AuFe (space group R-3m, #166) (ISPIN = 1) was studied in DFT-LDA, where its density of states within about 0.4 eV of the Fermi level equals 2.063 states/eV per atom.

Within GGA-PBEsol, CrCa5Se6 (space group C2/m, #12) is found to have a density of states within about 0.4 eV of the Fermi level of 0.226 states/eV per atom, a spin polarisation near the Fermi level of 97.12 % and a largest spin moment on one atom of 3.394 μB.

Within rVV10, SnMo3SSe7 (space group P3m1) is found to have a density of states within about 0.4 eV of the Fermi level of 0.227 states/eV per atom.

Within MS-PBEl, NbTaS4 (space group Pm, #6) is found to have a density of states within about 0.4 eV of the Fermi level of 0.619 states/eV per atom.